| Formula | Space group | Theory | Result |
|---|---|---|---|
| Rb2Na2Se | R-3m | DFT-r2SCAN | mean atomic volume 49.3 Å³/atom |
| Zn₃Sn₂P₄Te | I4̄m2 | DFT-HSE06 | computed direct band gap 1.25 eV |